DFT results

MgCd2Zn2O5 (I-4m2), +0.8% biaxial strain in the (001) plane | SCAN+rVV10 | calculated Eg: 0.76 eV
Co15AgSn4 (P4/mmm) | HISS | calculated Eg: 0.00 eV
I2La2Pb (R-3m), (001) plane strained biaxially by -0.5% | M05-2X | calculated Eg: 2.71 eV
Sr2LuFeO6 (Fm-3m), +1% biaxial strain in the (001) plane | HSE (remark: not the ground state) | calculated Eg: 1.58 eV
AgCu4Ga2LiS8 (Amm2), (010) plane strained biaxially by -1% | PBEsol+DMFT | calculated Eg: 0.00 eV
GaInNNi6 (P42/mmc) | PBEsol+DMFT | calculated Eg: 0.00 eV
CuSbSr (P63/mmc) | HISS+SOC | calculated Eg: 0.49 eV
SnSc2Se2Te2 (C2), Imm2 order | LDA | calculated Eg: 0.31 eV